Calculated properties

| formula | case | theory | remark | result |
|---|---|---|---|---|
| InGaZnO$_4$ (amorphous, quench rate = 3 K/ps) | 11 O atoms (those within 4 Å of the defect) at interstitial H (charge -1; as H on metal; nearest metals Zn at 1.7 Å, In at 1.8 Å, In at 2.8 Å, Ga at 3.3 Å and Zn at 3.5 Å) | r2SCAN | not checked against measurements; a learned potential made the glass; usually not the lowest form at this charge; without the cell's charged background, about 0.2 eV higher per unit of positive charge | mean initial-state O 1s binding-energy shift (relative to the same atoms without the defect) -0.03 eV |
| amorphous In-Ga-Zn-O (In:Ga:Zn = 1:1:2) | 16 O atoms (those within 4 Å of the defect) at an O vacancy holding two H (charge 0; as two H on metals; the missing O was bonded to 1 In, 1 Ga and 2 Zn; nearest metals In at 1.9 Å, Zn at 2.4 Å, Zn at 2.4 Å, Ga at 2.7 Å and Zn at 3.4 Å) | r2SCAN | not checked against measurements; a learned potential made the glass; includes a lasting rearrangement of the glass | mean initial-state O 1s binding-energy shift (relative to the same atoms without the defect) 0.01 eV |
| metal-insulator-metal stack of amorphous HfO$_2$ and amorphous SiO$_2$ with TiN(001) electrodes (oxygen excess of 1.7 nm⁻²) | model's 5 O atoms bonded to three Hf and one Ti in the amorphous HfO2 in a stack | PBEsol on r2SCAN geometries | atoms' shifts narrowly missed their lab check; one small model of the interface; the shift's zero is unsure by a few tenths of an eV | mean initial-state O 1s binding-energy shift (relative to the mean line 3 to 5.5 Å from the metal in the amorphous HfO2) 0.16 eV; lowest initial-state O 1s binding-energy shift (relative to the mean line 3 to 5.5 Å from the metal in the amorphous HfO2) 0.03 eV; highest initial-state O 1s binding-energy shift (relative to the mean line 3 to 5.5 Å from the metal in the amorphous HfO2) 0.29 eV |
| amorphous In-Ga-Zn-O (In:Ga:Zn = 3:1:2) | 13 O atoms (those within 4 Å of the defect) at an O vacancy holding one H (charge +1; as H on metal; the missing O was bonded to 2 In and 2 Zn; nearest metals Zn at 1.9 Å, In at 2.1 Å, In at 2.9 Å, Zn at 3.1 Å and Ga at 3.1 Å) | r2SCAN | not checked against measurements; a learned potential made the glass; without the cell's charged background, about 0.2 eV higher per unit of positive charge | mean initial-state O 1s binding-energy shift (relative to the same atoms without the defect) -0.04 eV |
| amorphous In-Ga-Zn oxide (In:Ga:Zn = 1:4:1) | 13 O atoms (those within 4 Å of the defect) at an O vacancy holding one H (charge -1; as H on metal; the missing O was bonded to 3 Ga; nearest metals Ga at 1.5 Å, Ga at 1.6 Å, Ga at 2.1 Å, Ga at 2.7 Å and Ga at 3.4 Å) | r2SCAN | not checked against measurements; a learned potential made the glass; metals trap two of the electrons, and in HSE06 such forms are almost never as stable as charge +1; without the cell's charged background, about 0.2 eV higher per unit of positive charge | mean initial-state O 1s binding-energy shift (relative to the same atoms without the defect) -0.22 eV |
| amorphous HfO$_2$ film between (111)-oriented platinum electrodes | model's 30 O atoms bonded to four Hf in the amorphous HfO2 in a stack | PBEsol on r2SCAN geometries | atoms' shifts narrowly missed their lab check; one small model of the interface; the stack has a lower, rebuilt form; the shift's zero is unsure by a few tenths of an eV | mean initial-state O 1s binding-energy shift (relative to the mean line 3 to 5.5 Å from the metal in the amorphous HfO2) 0.12 eV; lowest initial-state O 1s binding-energy shift (relative to the mean line 3 to 5.5 Å from the metal in the amorphous HfO2) -0.35 eV; highest initial-state O 1s binding-energy shift (relative to the mean line 3 to 5.5 Å from the metal in the amorphous HfO2) 0.46 eV |
| amorphous oxide of In and Ga in the atomic ratio 1:1 | 108 O atoms, pristine structure from quench run 2 | r2SCAN | not checked against measurements; a learned potential made the glass | mean initial-state O 1s binding-energy shift (of the 9 bonded to 3 Ga, relative to the mean of all) 0.36 eV; mean initial-state O 1s binding-energy shift (of the 34 bonded to 2 In and 1 Ga, relative to the mean of all) -0.25 eV; mean initial-state O 1s binding-energy shift (of the 20 bonded to 2 In and 2 Ga, relative to the mean of all) 0.15 eV; mean initial-state O 1s binding-energy shift (of the 5 bonded to 3 In, relative to the mean of all) -0.41 eV; mean initial-state O 1s binding-energy shift (of the 20 bonded to 3 In and 1 Ga, relative to the mean of all) 0.16 eV; mean initial-state O 1s binding-energy shift (of the 16 bonded to 1 In and 2 Ga, relative to the mean of all) -0.02 eV |
| amorphous oxide of In and Zn in the atomic ratio 1:1 | 11 O atoms (those within 4 Å of the defect) at an O vacancy (charge +2; the missing O was bonded to 2 In and 1 Zn; nearest metals In at 2.0 Å, In at 2.1 Å, Zn at 2.8 Å, Zn at 3.3 Å and Zn at 3.5 Å) | r2SCAN | not checked against measurements; a learned potential made the glass; without the cell's charged background, about 0.2 eV higher per unit of positive charge | mean initial-state O 1s binding-energy shift (relative to the same atoms without the defect) 0.17 eV |
| amorphous In-Ga-Zn-O (In:Ga:Zn = 1:3:2) | 13 non-hydroxyl O atoms (those within 4 Å of the defect) at interstitial H (charge +1; as a hydroxyl; nearest metals Zn at 2.5 Å, In at 2.7 Å, Zn at 2.8 Å, Ga at 3.0 Å and Zn at 3.0 Å) | r2SCAN | not checked against measurements; a learned potential made the glass; without the cell's charged background, about 0.2 eV higher per unit of positive charge | mean initial-state O 1s binding-energy shift (relative to the same atoms without the defect) 0.15 eV |
| amorphous In-Ga-Zn-O (In:Ga:Zn = 1:3:6) | 13 O atoms (those within 4 Å of the defect) at an O vacancy holding one H (charge +1; as H on metal; the missing O was bonded to 2 Ga and 1 Zn; nearest metals Ga at 1.8 Å, Zn at 2.3 Å, Ga at 2.3 Å, Zn at 3.1 Å and Ga at 3.1 Å) | r2SCAN | not checked against measurements; a learned potential made the glass; without the cell's charged background, about 0.2 eV higher per unit of positive charge | mean initial-state O 1s binding-energy shift (relative to the same atoms without the defect) 0.12 eV |